crystal; case; method; remark; Bader charge of the reacting Si atom at the transition state [e]; Bader charge of the reacting Cl atom at the transition state [e]
a-SiO2 surface, OH coverage 4.1 nm⁻²; "reaction O-SiCl3* + H2O → O-SiCl2(OH)* + HCl (co-reactant's ligand exchange; following O-H* + SiCl4 → O-SiCl3* + HCl; the grafted Si is bonded to one O of the surface), 1.45 nm² cell"; r²SCAN+rVV10; one patch of a glass that a learned potential made; 3.16; -0.70